compound, symmetry, system, method, remark, result
3C-SiC, F4̄3m, "interstitial La atom (Laᵢ), in the lowest-energy configuration along its migration path", r²SCAN, not checked against measurements, "lowest eigenvalue of the elastic dipole tensor in charge state +3, with the Fermi level at the VBM (positive for lattice expansion) 23.2 eV; intermediate principal double-force moment of the defect (elastic dipole, positive = expansive), charge +3, Fermi level at the top of the valence band 41.7 eV; largest elastic dipole eigenvalue at charge +3, Fermi energy at the valence-band maximum (positive if the lattice expands) 45.2 eV"
"one Pd atom on suspended single-layer 1T-HfS₂ with a closest-spaced pair of V_S, one per face", -, -, rev-vdW-DF2 on r2SCAN+rVV10 geometries, the same calculation in r2SCAN+rVV10 missed its lab check, "maximum binding energy over all sites, relative to the free atom (positive = bound) 4.98 eV; saddle-point energy for passing through, measured from the free-atom limit -3.67 eV; ΔE at the most stable site, relative to an adatom on the defect-free sheet -1.57 eV; energy of the penetration transition state referenced to the adatom on the pristine sheet -0.26 eV"
the aqueous cleavage of the Si-O bond of Si(CH3)3-OSiH3 (a cluster model of a low-k organosilicate) by H3PO4, -, "3 further explicit waters, etchant at 1 mol/L, direct path with no adduct", ωB97M-V/C-PCM//B3LYP-D4, this method missed its lab check, free energy of the pre-reaction complex with respect to the isolated reactants at 25 °C 29.3 kJ mol⁻¹; free-energy barrier from the separated reactants for forming one Si–O bond and cleaving another Si–O bond with 3 hydrogen transfers at 25 °C 112.3 kJ mol⁻¹; ΔG(separated reactants → product complex) at 25 °C 13.9 kJ mol⁻¹
"near-interface oxygen vacancy in a-SiO₂/a-InGaZnO₄, structural model 2", -, "6.4 Å into the amorphous InGaZnO4 from interface 2, total charge +2, reaction: H in the O vacancy + H on a nearby anion → the vacancy + H2", HSE06 + transition-state theory with a kT/h prefactor, one path at one site in one model; not checked against measurements, "log10(kf/s⁻¹) with zero-point energy correction at 125 °C -2.6; log10(kf/s⁻¹) with zero-point energy correction at 400 °C 3.9; log10(k_reverse [s⁻¹]) at 125 °C, incl. ZPE 8.2; log10(k_reverse [s⁻¹]) at 400 °C, incl. ZPE 10.4"
reaction RuOF4(g) + 1/2 chd(g) → Ru(s) + 1/3 C6H6(g) + CF2O(g) + 2 HF(g), -, "chd: 1,3-cyclohexadiene", r2SCAN+rVV10//rev-vdW-DF2, "this method missed its lab check, putting depositions too far uphill", reaction energy without zero-point or thermal corrections -3.15 eV; reaction free energy at 200 °C with each gas at 1 bar -4.39 eV; reaction free energy at 300 °C with each gas at 1 bar -4.64 eV; reaction free energy at 400 °C with each gas at 1 bar -4.88 eV
In₂O₃ in the amorphous phase, -, "O atom (bonded to 3 In; 3.18 Å from the defect) at an O vacancy (charge 0; the missing O was bonded to 4 In; nearest metals In at 1.6 Å, In at 1.8 Å, In at 2.4 Å, In at 2.5 Å and In at 3.7 Å)", r²SCAN, not checked against measurements; a learned potential made the glass; with the core hole its sign may differ, initial-state oxygen 1s core-electron binding energy minus its mean value in the film without defects 0.05 eV; defect-induced initial-state shift in the O 1s binding energy of the same atom 0.06 eV
the aqueous equilibrium [Hf(OH)2(H2O)6]²⁺ + C6H8O7 ⇌ [Hf(C6H6O7)(H2O)5]²⁺ + 3 H2O, -, "ligand, in any protonation state: citrate", PBE0-D3(BJ)/SMD//B3LYP-D4 with 12 explicit outer waters, "not checked against measurements, and ωB97M-V/SMD's mean absolute error on binding constants is 1.8 log units", log10(Keq) at T = 25 °C 12.3
Al/Ir-terminated IrAl(110) with adsorbed Al(CH₂CHCH₂)I, -, -, rev-vdW-DF2, -, nearest surface Ir distance from adsorbate Al 2.51 angstrom; nearest-neighbor distance from adsorbate Al to surface Al 2.67 angstrom; nearest surface Ir distance from adsorbate C 2.20 angstrom; max. C-C bond length (adsorbate) 1.51 angstrom; d_Al–C of the adsorbed species 2.08 angstrom; d_Al–I of the adsorbed species 2.54 angstrom
gas-phase dissociative ionization e⁻ + AlCl2(dmp) → AlCl2 + dmp⁺ (rearranged) + 2 e⁻, -, dmp: 3-dimethylaminopropyl, ωB97M-V//ωB97X-D3(BJ), not checked against measurements, thermochemical reaction threshold ΔE(0 K) 9.80 eV
isolated neutral Ne–Cu atom pair, -, "state: lowest found, energy reference: free atoms", scalar-relativistic LDA, not checked against measurements, interaction energy at a separation of 1.6 Å 1.789 eV; interaction energy at a separation of 1.8 Å 0.669 eV; interaction energy at a separation of 2 Å 0.254 eV; interaction energy at a separation of 2.2 Å 0.086 eV; interaction energy at a separation of 2.4 Å 0.012 eV; interaction energy at a separation of 2.6 Å -0.020 eV
additional indium atom in an amorphous SiOCN matrix containing 11% hydrogen, -, mean over the most stable site of each cell, HSE06 on r2SCAN geometries, not checked against measurements; the glass is a bond-switching model, (+/0) donor level above the valence band 3.75 eV
B19 IrW, -, "single-crystalline, (101) top surface, I ∥ [010], specularity parameter p = 0 at all surfaces", r2SCAN + a Boltzmann size-effect model, not checked against measurements; its bulk resistivity comes from a calculation that missed its lab check, square-wire resistivity at 295 K and 5 nm linewidth 21.3 uOhm cm; square-wire resistivity at 295 K and 10 nm linewidth 17.0 uOhm cm; square-wire resistivity at 295 K and 20 nm linewidth 14.4 uOhm cm
Mo, Im-3m, "randomly placed P atoms on Mo sites, 6.0 per 100 lattice sites, atoms at rest, averaged over directions", r2SCAN + Kubo-Greenwood on PBEsol geometries, not checked against measurements, ρ0 45.1 uOhm cm; concentration-normalised residual resistivity of the defects 7.5 μΩ cm per % of sites
the reaction CH4* → CH3* + H* on Si-terminated tetragonal MoSi2(112), -, -, r2SCAN+rVV10//rev-vdW-DF2, not checked against measurements, reaction energy with each species adsorbed separately -0.94 eV
Pca2₁ ZrO₂ with 6.25% Ge on the cation sites, -, "(001) film, +2% biaxial strain, Zr₃₀Ge₂O₆₄ SQS cell, homogeneous polarization switching with polar and spacer layers interchanged", r2SCAN+rVV10, -, cell volume per cation at the saddle point 34.89 Å3; theoretical energy band gap (at the transition state) 4.39 eV
"amorphous mixed oxide of indium, gallium and zinc in the atomic proportions 1:1:2", -, "Zn atom (neighbours O at 1.86, 1.87 and 1.99 Å; nearest metal In at 2.70 Å; 2.47 Å from the defect) at an O vacancy holding one H (charge 0; as H on metal; the missing O was bonded to 1 In, 1 Ga and 2 Zn; nearest metals Ga at 1.8 Å, Zn at 2.3 Å, In at 2.5 Å, Zn at 2.5 Å and Ga at 3.4 Å)", HSE06 on r2SCAN geometries, a learned potential made the glass; this form is never the stable one in HSE06, s-orbital spin population in the atom's PAW sphere 0.003 electrons; spin-up minus spin-down p occupancy of the atom's PAW sphere 0.023 electrons; local d spin magnetization in the PAW sphere 0.030 electrons
ordered Ge₀.₂₅Si₀.₇₅, P4̄m2, "interstitial Ta atom (Taᵢ), ordered alloy", HSE06, "a lower state may be missing; spin-orbit coupling matters here, and is left out; less sure for a partly filled d or f shell; a charge may not be stable; this method missed its lab check", (2+/+) double donor level above the valence band 0.26 eV; (2+/+) double donor level below the conduction band 0.66 eV
Bi_S in free-standing monolayer 2H-WS₂, -, -, HSE06, a charge is only barely stable, stable charge state at midgap Fermi level -1 e; most positive thermodynamically stable charge 1 e; lowest stable charge state -1 e
β-Si₃N₄, -, "substitutional Cr on the Si site (Cr(Si)), charge 0, spin 1, about Cs symmetry, nucleus: Si with 4 N at 1.73 to 1.74 Å, 2.98 Å from the atom with the most spin", DD-PBE0 on HSE06 geometries, the isotropic part lacks core polarization, ²⁹Si Fermi contact term -10.3 MHz; anisotropic HF interaction constant b for ²⁹Si (defined by A∥ = a + 2b) -1.00 MHz
amorphous indium gallium oxide (1:2 In:Ga) with one O replaced by N, -, "at an O site with original bond lengths of 1.90, 1.90 and 1.97 Å (Ga–O) and 2.54 Å (In–O)", HSE06 (relaxed in HSE06), "a learned potential made the glass; not checked against measurements, and a related check on crystals missed; the RPA puts such levels lower in energy; one site in one model", (+/-) transition level below the conduction band 1.50 eV
"hydroxylated α-Al2O3(0001), with 15.3 bridging OH per nm²", -, "band of the Al-O stretch of OH bonded to two Al (mixed with the motion of the slab's own bonds; one mode per cell) at the reacting site before the step O-HfCl3* + H2O → O-HfCl2(OH)* + HCl (earlier: HfCl4 binds at O-H and loses Cl as HCl), 1.4 nm² cell", r2SCAN+rVV10, "less sure, as it couples to atoms that were held", contribution of the assigned motion to the band 56 %
LaNiSn2, Cmcm, "r2SCAN structure, axes a < c < b", HSE06 + Boltzmann transport with a constant mean free path, the same calculation in r2SCAN missed its lab check, "normal Hall coefficient at 295 K (low field along a, negative for n-type conduction) 7.11 ×10⁻¹⁰ m³/C; ordinary Hall coefficient R0 at 295 K in a weak field parallel to b (negative for electron-like carriers) 2.15 ×10⁻¹⁰ m³/C; weak-field ordinary Hall constant at 295 K for a c-axis field (positive if hole-like) 0.823 ×10⁻¹⁰ m³/C; directionally averaged low-field Hall coefficient R0 at T = 295 K 3.36 ×10⁻¹⁰ m³/C"
reaction of adsorbed H₂ with adsorbed Cl to give adsorbed HCl and adsorbed H on the (110) surface of CoAl terminated by both Al and Co, -, -, RPBE//rev-vdW-DF2, not checked against measurements, reaction energy with each species adsorbed separately 0.42 eV
the reaction Ti(CH3CH(CH3)O)4(g) + 1/2 [AlCl3]2(g) + 7/2 H2(g) → TiAl(s) + 4 CH3CH(CH3)OH(g) + 3 HCl(g), -, -, RPBE//rev-vdW-DF2, "this method missed its lab check, putting depositions too far uphill", reaction energy without zero-point or thermal corrections 6.15 eV; reaction free energy at 200 °C with each gas at 1 bar 4.73 eV; reaction free energy at 300 °C with each gas at 1 bar 4.38 eV; reaction free energy at 400 °C with each gas at 1 bar 4.04 eV